- orthorhombic KCoMn2O6 (Cmcm, orthorhombic): r²SCAN+U (remark: the magnetic order is undecided) magnetic moment per atom 0.60 μB/atom
- Sb2Si2O7 (Fdd2): r²SCAN magnetic moment per atom 0.00 μB/atom
- monoclinic YMn2H (C2/m, monoclinic): r²SCAN magnetic moment per atom 0.00 μB/atom
- tetragonal Lu6Cr3Th11O40 (P-42m, tetragonal): r²SCAN magnetic moment per atom 0.00 μB/atom
- CeFeCoNi3 (P-6m2): r²SCAN magnetic moment per atom 0.74 μB/atom
- ZnMo2O4 (Fd-3m): r²SCAN+U magnetic moment per atom 0.00 μB/atom
- Cu3SiTe3 (P-31m): r²SCAN magnetic moment per atom 0.00 μB/atom
- orthorhombic La2O2(O2) (Immm, orthorhombic): r²SCAN+rVV10 magnetic moment per atom 0.00 μB/atom
- trigonal BaZnP2Se6 (P312, trigonal): HSE06 magnetic moment per atom 0.00 μB/atom
- rhombohedral TlScS2 (R-3m, rhombohedral): r²SCAN+rVV10 magnetic moment per atom 0.00 μB/atom
- La4ON2 (R-3m): vdW-DF3-opt2 magnetic moment per atom 0.00 μB/atom
- high-pressure orthorhombic iron tetraphosphide: r²SCAN magnetic moment per atom 0.00 μB/atom
- orthorhombic CdInGaSnP4 (P222, orthorhombic): r²SCAN+rVV10 magnetic moment per atom 0.00 μB/atom
- trigonal Ge2SbAsSe2 (P3m1, trigonal): r²SCAN+rVV10 magnetic moment per atom 0.00 μB/atom
- rhombohedral ZnMo3O7 (R3, rhombohedral): r²SCANh magnetic moment per atom 0.00 μB/atom
- tetragonal La4O5Te (I-4m2, tetragonal): r²SCAN magnetic moment per atom 0.00 μB/atom
- tetragonal lithium aluminum oxide (P-4m2, tetragonal): r²SCAN magnetic moment per atom 0.00 μB/atom
- rhombohedral Mg2Cu3Ga (R-3m, rhombohedral): r²SCAN magnetic moment per atom 0.00 μB/atom
- rhombohedral NaY2Hf4C2N5 (R-3m, rhombohedral): r²SCAN magnetic moment per atom 0.00 μB/atom
- orthorhombic Y2Ge3 (Immm, orthorhombic): r²SCAN magnetic moment per atom 0.00 μB/atom
- hexagonal Sc2Tc3Ru (P6_3/mmc, hexagonal): r²SCAN magnetic moment per atom 0.00 μB/atom
- tetragonal CsTlAg2I4 (P4/mcc, tetragonal): r²SCAN+rVV10 magnetic moment per atom 0.00 μB/atom
- rhombohedral InSbTe3 (R3m, rhombohedral): r²SCAN magnetic moment per atom 0.00 μB/atom
- tetragonal La2Bi2Th5O10 (I4/mmm, tetragonal): HSE06 magnetic moment per atom 0.00 μB/atom
- orthorhombic BaPdP2O7 (Pnma, orthorhombic): r²SCAN+rVV10 magnetic moment per atom 0.00 μB/atom
- tetragonal Tb2MnO4(PO4) (I-4m2, tetragonal): r²SCAN+rVV10 (remark: 4f moments left out; the magnetic order is undecided) magnetic moment per atom 0.17 μB/atom
- tetragonal Y5Zn2Bi (I4/mcm, tetragonal): r²SCAN (remark: the magnetic order is undecided) magnetic moment per atom 0.04 μB/atom
- trigonal ScHf4Ag2B8 (P3m1, trigonal): r²SCAN magnetic moment per atom 0.00 μB/atom
- tetragonal MnFeSi3 (P-4c2, tetragonal): r²SCAN magnetic moment per atom 0.20 μB/atom
- rock-salt cadmium sulphide: r²SCAN+rVV10 magnetic moment per atom 0.00 μB/atom
- rhombohedral Y3Au3BiSb3 (R3c, rhombohedral): r²SCAN+rVV10 magnetic moment per atom 0.00 μB/atom
- orthorhombic Cs3Ga2(AsO4)3 (Cmc2_1, orthorhombic): r²SCAN magnetic moment per atom 0.00 μB/atom